First-principles data

- TiMo2, (110) thin film, ~11 Å thick, outermost Ti replaced by Nb: HSE12s+SOC calculated band gap 0.00 eV
- Au4Ag3Sn2 [C2/m]: MACE-MPA-0 (machine-learned potential) volume per atom 19.4 Å³ per atom
- Sb2Te5 [C2/m], sheet, 3 layers: HSE06+D3(BJ) calculated band gap 0.80 eV
- Mo4BSi [P4/mcc], (101)-oriented surface, 5.5 Å slab: r²SCAN mean nearest-neighbour (NN) spacing 2.319 Å, extent of the slab's atomic coordinates along the surface normal 4.374 Å, minimum distance between any two atoms 2.103 Å